Calculated properties

Task: estimate the r²SCAN+U+rVV10 result for CaY5CoI10 [P1].
Answer: formation enthalpy -1.33 eV atom⁻¹

Task: estimate the HSE06 hybrid DFT result for TiLi<sub>2</sub>N<sub>2</sub> [C2/c].
Answer: formation enthalpy -1.15 eV atom⁻¹